- alpha-Al$_{2}$O$_{3}$, P$_{\mathrm{O}}$ defect: HSE06 nearest-neighbour distance d$_{NN}$ of P (neighbour: Al), charge -1 2.08 Å, off-center displacement of P (charge state -1) 0.13 Å
- the gas-phase reaction VOCl3 → VCl3 + O: r²SCAN-D4//PBE0-D3(BJ) (remark: not checked against measurements) bond dissociation energy at 298 K (as an enthalpy) 593.4 kJ/mol
- the gas-phase ion-pair formation e⁻ + SnMe3(NHtBu) → SnMe3⁻ + NHtBu⁺ (rearranged) + e⁻: B2GP-PLYP-D3(BJ)//ωB97X-D3(BJ) (remark: not checked against measurements) thermochemical threshold at 0 K 6.45 eV
- gaseous OsCl4, name: osmium tetrachloride: ωB97M-V//ωB97X-D3(BJ) (remark: not checked against measurements) vertical detachment energy of the anion 4.51 eV